Computed values

- W2MoVTe8 [Pmm2], Fe substituting for W (site 1 of 2), 1 in 4: r²SCAN+rVV10 DOS within ~0.4 eV of E_F 0.293 states/eV per atom, degree of spin polarisation around E_F 14.30 %, net magnetic moment of the simulation cell (spin only) 2.274 Bohr magnetons, maximum spin magnetic moment on a single atom 2.394 Bohr magnetons
- CaPdBi [F-43m, No. 216], (110)-oriented surface, 4.7 Å film: MS-PBEl theoretical energy gap 0.00 eV
- strontium nitride hydride [R-3m, No. 166], neutral Sr vacancy (V_Sr), 28-atom cell, from the pure elements: GGA-PBEsol formation enthalpy 4.32 eV
- TiV2Se6, sheet: TM work function Φ 5.11 eV
- MnP-type iridium monosilicide [Pnma, No. 62], (010)-oriented surface, 4.9 Å film: HSE (remark: doubtful: it includes the strain energy of another functional's geometry) surface energy per unit area 2.19 J m⁻²
- In2Au2Sn [P21/m], (010) surface, 9.4 Å film: HSE work function Φ 4.38 eV
- W4Mo3 [C2/m], neutral W vacancy (site 2 of 2), 28-atom cell, Mo-rich: WC (remark: doubtful: it includes the strain energy of another functional's geometry) formation enthalpy 3.60 eV
- lanthanum fluoride selenide [P63/mmc, No. 194], (11-20)-oriented surface, 4.2 Å film: PET-OMAD-S (machine-learned potential) surface energy per unit area 0.22 J m⁻²
- Pb4SnSe5 [C2/m, No. 12], (110)-oriented surface, 8.1 Å film: LDA (remark: doubtful: it includes the strain energy of another functional's geometry) surface energy per unit area 0.53 J m⁻²
- W2RuSe4 [P-1, No. 2]: HSE atomic volume 21.6 A^3/atom
- Hf5S5Se3Te2 [Cm, No. 8], sheet, 2 layers: LDA (remark: doubtful) electron affinity (EA) 5.06 eV
- Zr5Si3N [P63/mcm, No. 193], Sb dopant on a Si site (Sb_Si), 1 in 12: HSE DOS within ~0.4 eV of E_F 0.315 states/eV per atom
- Lu4Te2SeS [P2/m, No. 10]: HSE bulk modulus 79 GPa
- rock-salt ytterbium phosphide, neutral native P interstitial (P_i), 32-atom cell, Yb-rich: GGA-PBEsol formation enthalpy 2.32 eV
- YZrAs [P4/nmm, No. 129], (100)-oriented surface, 6.1 Å film: vdW-DF-cx DOS within ~0.2 eV of E_F 1.218 states/eV per atom
- Ca2Zn4InGa3 [P-4m2], neutral Zn vacancy (site 1 of 3), 30-atom cell, from the pure elements: r²SCAN formation enthalpy 1.42 eV
- FeBiO4 [I41md, No. 109], (110)-oriented surface, 7.3 Å film: HSE DOS within ~0.2 eV of E_F 0.135 states/eV per atom, degree of spin polarisation around E_F 99.98 %, maximum spin magnetic moment on a single atom 3.174 Bohr magnetons
- Ti4InSnC2 [P-6m2, No. 187], neutral Ti vacancy (V_Ti) (site 1 of 2), 32-atom cell, from the pure elements: r²SCAN formation enthalpy 4.07 eV
- Ta6TiC7 [R-3m]: r²SCAN-L DOS within ~0.4 eV of E_F 0.311 states/eV per atom
- K2Li2RhO4 [C2/m]: MACE-MPA-0 (machine-learned potential) ΔE_f -1.48 eV per atom
- K8Na3Tl13 [R-3m, No. 166], Ba dopant on a K site (Ba_K) (12-fold site), 1 in 8: r²SCAN+SOC substitutional energy -0.51 eV
- Ag2InSe2S [Cc, No. 9], Sn dopant on an In site (Sn_In), 1 in 6: r²SCAN+D3(BJ) DOS within ~0.4 eV of E_F 0.478 states/eV per atom
- RbZnI3 [C2/m], (001) surface, 11.7 Å film: HSEsol (remark: doubtful: it includes the strain energy of another functional's geometry) surface energy per unit area 0.04 J m⁻²
- ScPt2Zn [I-4m2], (100) surface, 7.6 Å film: WC DOS within ~0.2 eV of E_F 0.547 states/eV per atom